At the rev-vdW-DF2 on r2SCAN+rVV10 geometries level, one N2 molecule in a-Na2Si2O5 (remark: not checked against measurements; a learned potential made the glass) shows a dissolution energy at the most favourable site (referenced to the free gas, negative for binding, 5-cell median) of 0.07 eV.
At the rev-vdW-DF2 on r2SCAN+rVV10 geometries level, one H2 molecule in a-LaAlO3 (remark: not checked against measurements; a learned potential made the glass; in some cells a lower site may be missing, or a structure isn't fully relaxed) shows a dissolution energy at the most favourable site (referenced to the free gas, negative for binding, 5-cell median) of 0.03 eV.
At the rev-vdW-DF2 on r2SCAN+rVV10 geometries level, one Ar atom in amorphous WO3 (remark: not checked against measurements; a learned potential made the glass; its cells are open ones, with large voids; in some cells counted from a lower form of the glass) shows a dissolution energy at the most favourable site (referenced to the free gas, negative for binding, 3-cell median) of -0.22 eV.
At the r2SCAN on r2SCAN+rVV10 geometries level, one Cl2 molecule in amorphous SiO2 of ordinary density, built by bond switching (remark: not checked against measurements; the glass is a bond-switching model) shows a dissolution energy at the most favourable site (referenced to the free gas, negative for binding, 5-cell median) of -0.08 eV.
At the r2SCAN on r2SCAN+rVV10 geometries level, one CO molecule in a-As2Se3 (remark: not checked against measurements; a learned potential made the glass) shows a dissolution energy at the most favourable site (referenced to the free gas, negative for binding, 5-cell median) of 0.10 eV.